DFT results

Task: estimate the r2SCAN's bands and phonons, by Fröhlich's formula result for SrBiO2I [Cmcm].
Answer: Fröhlich coupling α of the more strongly coupled carrier 4.6

Q: What does r2SCAN's bands and phonons, by Fröhlich's formula give for SrAu2O4 [I41/a]?
A: The Fröhlich coupling α of the more strongly coupled carrier is 2.6.

Q: What does r2SCAN's bands and phonons, by Fröhlich's formula give for Sr2PbZrO6 [P21/c]?
A: The Fröhlich coupling α of the more strongly coupled carrier is 4.6.